Computed values

* TiCoGe(100) slab (Pnma), 12.3 Å film: r²SCAN nearest-neighbor distance averaged over all atoms 2.385 Å, distance between the top and bottom atomic planes of the slab 11.37 Å, minimum nearest-neighbour distance 2.307 Å
* BaAgSF(100) slab (P4/nmm), 16.8 Å film: AM05 IP 3.80 eV
* MnRh2S4 (I4_1/amd), Al_Rh defect, 1 in 8: GGA-PBEsol total spin magnetic moment of the cell 0.000 Bohr magnetons, highest spin moment of any atom 3.685 Bohr magnetons
* Cd4SSe3(010) slab (C2/m), 9.8 Å film: LDA D(E) averaged from about 0.2 eV below to about 0.2 eV above E_F 0.272 states/eV per atom